Calculations on the reaction La-O + H2 → La-H + H-O of one molecule with one La-O bond in amorphous phase of La$_{2}$O$_{3}$ (at one 2.39 Å bond picked for a low transition state and for a low product, with the attacked La bonded to 6 O, and the leaving O to 3 La at angles of 105° and 106° to the bond) with PBE0-D3(BJ) on r2SCAN+rVV10 geometries (remark: a learned potential made the glass) yield a theoretical HOMO–LUMO gap at Γ of the initial molecule-free cell of 5.65 eV and a theoretical Γ-point electronic gap of the cell in the initial state (molecule in place, not yet reacted) of 5.70 eV. With r2SCAN+rVV10//rev-vdW-DF2, we obtain for the reaction Ni(Me-amd)2(g) + 2 Al(CH3)3(g) → Ni(s) + 2 Al(Me-amd)(CH3)2(g) + C2H6(g) (Me-amd: N,N'-dimethylacetamidinate) (remark: this method missed its lab check, putting depositions too far uphill) a ΔE$_{elec}$ of reaction of -4.74 eV, a free energy change of the reaction at 200 °C, 1 bar of each gas of -4.32 eV, a free energy change of the reaction at 300 °C, 1 bar of each gas of -4.27 eV and a free energy change of the reaction at 400 °C, 1 bar of each gas of -4.20 eV. Calculations on the second transition state in the aqueous cleavage of the Si-N bond of SiF2-NH in the ring SiF2NH(SiH2NH)3 (a cluster model of silicon nitride) by H3PO4 (3 further explicit waters, etchant at 1 mol/L, associative path; at this point: Si-N breaks) with B3LYP-D4/C-PCM yield a Si–N distance to the leaving group of 2.635 angstrom and an imaginary-mode frequency ν$_{i}$ (magnitude) of 102 cm⁻¹. With harmonic transition-state theory on rev-vdW-DF2, we obtain for the elementary step MoI$_{4}$* → MoI$_{3}$* + I* on tetragonal MoSi$_{2}$(112) (Si termination) with CH$_{3}$ pre-adsorbed at 6.5 per nm² (1.24 nm² cell) (remark: this method missed its lab check on clean surfaces' barriers; the surface itself rearranges; the layer has a lower arrangement that the search missed; the barrier may be far too high, as the path may not begin at the reactant's lowest pose; the layer rearranges into a higher form than its reference, and a lower one may exist; close to its periodic image, so may depend on the cell's size; may include a further rebuilding of the surface; getting through the layer probably has a higher barrier; may be too fast, as any rise to the separated fragments isn't counted) a 200 °C forward rate constant, log10(k/s⁻¹) of 1.9, a 300 °C forward rate constant, log10(k/s⁻¹) of 3.5 and a 400 °C forward rate constant, log10(k/s⁻¹) of 4.5. Calculations on Cl$_{\mathrm{C}}$ in 4H-CSi (4H polytype, hexagonal (h) C site, neutral, 1 unpaired electron, 1e20 defects/cm³, averaged over directions) with HSE06 (partly with r2SCAN force constants) + T-matrix and Boltzmann transport (remark: the same calculation in r2SCAN missed its lab check; leaves out scattering by the defect's spin or reorientation; from a small supercell, whose images affect the defect strongly) yield a lattice thermal conductivity at 300 K with defect scattering from the mass difference only of 350 W/m-K and a κ$_{L}$ (300 K, defect IFC perturbation only) of 260 W/m-K. With HSE06 on r2SCAN geometries, we obtain for an H atom (of a hydroxyl; nearest O at 0.998 and 1.68 Å; its O has Ga at 1.99 Å (which has 5 O), Ga at 1.99 Å (4 O), Ga at 2.03 Å (5 O)) at an O vacancy with two H 4.2 and 7.2 Å away (charge +2; as one H on metal and a hydroxyl; the missing O was bonded to 3 Ga; the metals nearest to the vacant site are Ga at 1.9 Å, Ga at 2.2 Å, Ga at 2.3 Å, Ga at 3.0 Å and Ga at 3.0 Å) in amorphous In-Ga oxide (In:Ga = 1:5) (remark: such values missed their lab check, which had only other elements; a learned potential made the glass) a C_Q (e²qQ/h) of ²H of 0.191 MHz and an EFG asymmetry parameter η of 0.14. Calculations on In$_{\mathrm{N}}$ in NTi$_{2}$ (P4$_{2}$/mnm, tetragonal) with PBEsol on r2SCAN geometries (remark: not checked against measurements) yield a dissolution energy of In with bulk In and N$_{2}$ as reference states of 10.35 eV. Calculations on gaseous TaHCl2 (name: dichlorohydridotantalum) with binary-encounter-Bethe (BEB) theory on G0W0 levels//ωB97X-D3(BJ) (remark: not checked against measurements) yield a total EI cross section (50 eV) of 12.2 Å², a total EI cross section (70 eV) of 12.5 Å², a total EI cross section (100 eV) of 11.9 Å², a total EI cross section (200 eV) of 9.12 Å², a total EI cross section (500 eV) of 5.21 Å² and a total EI cross section (1000 eV) of 3.13 Å².